Simulation summary

Calculations on ZnLa4HgSe8 [I-4] (+2% biaxial strain in the (001) plane, other dimensions held) with PBEsol+U yield a calculated E_g of 1.5 eV.
With DFT-LDA, we obtain for NiCoO2 [P2/m] (biaxial ε_∥ = +2.4%, (001) plane) a maximum site-projected spin moment of 2.249 Bohr magnetons, a strain energy of 11.82 meV/atom and an average in-plane stress (tensile positive) of 8.552 GPa.
Calculations on In2S2Te [I41md] with r2SCAN meta-GGA yield an electron effective mass of 0.25 m₀.
Calculations on HgCd2F6 [C2/m] with GGA-PBEsol yield an atomic volume of 13 Å³/atom.